First-principles data

- ordered HgCl0.5Br1.5, free-standing 2D crystal: HSE06 hybrid DFT ionisation energy 8.1 eV